A Zn atom (bonded to 3 O; 3.68 Å from the defect) at interstitial H (charge +1; as a hydroxyl; nearest metals Zn at 2.5 Å, Ga at 2.6 Å, Zn at 2.6 Å, In at 2.6 Å and In at 2.8 Å) in amorphous InGaZnO4 of low density (4.75 g/cm³) was studied in LAK on r2SCAN geometries (remark: such values missed their lab check; a learned potential made the glass), where its ⁶⁷Zn quadrupolar coupling constant C_Q equals 51.6 MHz.